- Li2MnF5 (C2/c), neutral Li interstitial, 32-atom cell: AM05 total spin moment m_s of the cell 0.961 μB, largest on-site spin moment 4.470 μB
- orthorhombic Au14CuIn (Amm2), neutral vacant Au site (VAu) (site 1 of 7), supercell size: 32 atoms, reference: pure elements: r²SCAN formation energy 0.44 eV
- alpha-cristobalite SiO2 (P4_12_12), neutral vacant Si site (VSi), 24-atom simulation cell: GW (G0W0@r2SCAN) (remark: doubtful) computed maximum bandgap in the neighbourhood of the Fermi energy 3.208 eV; vs expt.: undoped SiO2 (quartz, P3121): band gap 9.0 eV (approximate)
- Pd2Sn (Pnma), Ti substituting for Sn, 1 in 8: PET-MAD-S 1.6 (machine-learned potential) substitution energy E_sub -0.45 eV
- ZrS2 (R-3m), sheet, 4 layers: rVV10 CBM effective mass 0.48 m0
- tetragonal ZrPd7As2 (100) surface (I4/mmm), slab thickness = 8.1 Å: HSE06 density of electronic states g(E) within roughly 0.2 eV on either side of the Fermi level 0.340 states/eV per atom
- orthorhombic In3Ga3As5Sb (Pmm2), substitutional Bi on the Sb site (BiSb), 1/4 substitution: HSE06 computed energy gap between occupied and unoccupied states 0.165 eV
- monoclinic FePt2Au3 (Cm): SCAN+rVV10 (remark: doubtful: it includes the strain energy of another functional's geometry) FePt5–FeAu5 mixing energy (C2/m endmembers as reference) 33.48 meV atom⁻¹
- L12 VRh3, substitutional Fe on the vanadium site (Fe(V)), 1/8 substitution: PBEsol cell length a 3.755 angstrom, average nearest-neighbor distance at the 12-coordinate dopant site 2.667 angstrom, ΔV_atom/V_atom -0.051 %
- trigonal Sn3SiO8 (P3m1): r²SCAN ΔE_f -1.72 eV atom⁻¹
- tetragonal Pt3Ag2 (I4/mmm): PBEsol density of electronic states g(E) within roughly 0.2 eV on either side of the Fermi level 1.110 states/eV per atom, VRH shear modulus G 55.09 GPa, E_Hill 151.3 GPa, C11 312.2 GPa, C12 124.5 GPa, C13 170.2 GPa
- orthorhombic Hf3Cu4Si4 (Immm): PBEsol density of electronic states g(E) within roughly 0.4 eV on either side of the Fermi level 0.388 states/eV per atom
- Ti2Ag3 (P4/nmm), (100) surface, 10.0 Å film: r²SCAN density of electronic states g(E) within roughly 0.2 eV on either side of the Fermi level 0.715 states/eV per atom, electron spin polarization in an energy window around E_F 10.41 %, largest on-site spin moment 1.562 μB
- CsPdCl3 (Ibam), (110) surface, 8.3 Å film: LDA computed lowest direct bandgap 1.101 eV
- Ta6W5Ru (Immm): N12 computed E_gap 0.00 eV
- triclinic ThTlTe2Cl (P-1): r²SCAN cell length a 4.528 angstrom, lattice parameter b 9.302 angstrom, unit-cell edge length c 9.663 angstrom